A V_Ir× center in Cs2IrF6 (Fm-3m) (supercell of 36 atoms) was studied in DFT (r2SCAN), where its density of states N(E) averaged over approximately EF ± 0.4 eV equals 0.704 states/eV per atom, its spin polarization near the Fermi level equals -81.58 %, its total magnetic moment per cell equals 7 μB and its largest on-site spin moment equals 1.021 μB.
Within MS-PBEl, W4TeS7 (Pm) is found to have a density of states N(E) averaged over approximately EF ± 0.4 eV of 0.242 states/eV per atom.
Within DFT (r2SCAN), a Sb_Bi center in PtBiSe (P2_13) (1 of 8 replaced) is found to have a density of states N(E) averaged over approximately EF ± 0.4 eV of 0.409 states/eV per atom.
A Rh_Nb center in NbO (Pm-3m) (x_Rh = 8.33%) was studied in optB88-vdW, where its density of states N(E) averaged over approximately EF ± 0.4 eV equals 0.451 states/eV per atom, its spin polarization near the Fermi level equals -3.61 %, its total magnetic moment per cell equals 0.967 μB and its largest on-site spin moment equals 0.747 μB.
Within vdW-DF-C09, a Zn_Cd center (site 2 of 3) in Cd5HgO6 (C2/m) (1 of 15 replaced) (remark: doubtful: the average over energy may be far from the value at the Fermi level itself, and can even change the other way) is found to have a density of states N(E) averaged over approximately EF ± 0.4 eV of 0.297 states/eV per atom.
An Au_Rh center in CeRhIn5 (P4/mmm) (1 of 4 replaced) was studied in DFT (LDA), where its density of states N(E) averaged over approximately EF ± 0.4 eV equals 1.281 states/eV per atom, its spin polarization near the Fermi level equals 32.40 %, its total magnetic moment per cell equals 2.377 μB and its largest on-site spin moment equals 0.504 μB.
Within hybrid DFT (HSE06), Mn substituting for Ru in TaRuCu (I4mm) (1 in 9) is found to have a density of states N(E) averaged over approximately EF ± 0.4 eV of 0.137 states/eV per atom.
A Sn_Ta× center (site 1 of 2) in Ta3Sn (P4/mmm) (supercell of 32 atoms) was studied in mBEEF, where its density of states N(E) averaged over approximately EF ± 0.4 eV equals 0.662 states/eV per atom.
Within DFT-PBEsol, a Co_Ni center in RuPtNi2Si8 (P-1) (1 of 6 replaced) is found to have a density of states N(E) averaged over approximately EF ± 0.4 eV of 0.245 states/eV per atom.
MnFe2Si (Fm-3m) was studied in hybrid DFT (HSE06), where its density of states N(E) averaged over approximately EF ± 0.4 eV equals 0.726 states/eV per atom, its spin polarization near the Fermi level equals -65.27 % and its largest on-site spin moment equals 3.527 μB.
Pd substituting for Ir in IrRhZnGa (F-43m) (25% Pd) was studied in DFT (r2SCAN), where its density of states N(E) averaged over approximately EF ± 0.4 eV equals 0.214 states/eV per atom.
Within r2SCAN+rVV10, In substituting for Sn in ScFe2SnO6 (R3) (1 in 4) is found to have a density of states N(E) averaged over approximately EF ± 0.4 eV of 0.367 states/eV per atom, a spin polarization near the Fermi level of 0.00 %, a total magnetic moment per cell of 0.685 μB and a largest on-site spin moment of 3.874 μB.
An Ag_Pd center (site 3 of 5) in Pd12Au3Bi (P4/mmm) (1 of 24 replaced) was studied in r2SCAN+SOC, where its density of states N(E) averaged over approximately EF ± 0.4 eV equals 0.968 states/eV per atom.
Within DFT-PBEsol, a V_Sb× center (site 1 of 3) in Cu11Sb3 (Pm) (supercell of 28 atoms) is found to have a density of states N(E) averaged over approximately EF ± 0.4 eV of 0.288 states/eV per atom.
Sb substituting for Si (next to 6 Ni, 1 Ru and 6 Si) in RuNi3Si4 (R3) (1 in 16) was studied in MVS, where its density of states N(E) averaged over approximately EF ± 0.4 eV equals 0.289 states/eV per atom.
Within AM05, a Sn_As center in YPt5As (P4/mmm) (1 of 4 replaced) is found to have a density of states N(E) averaged over approximately EF ± 0.4 eV of 0.232 states/eV per atom.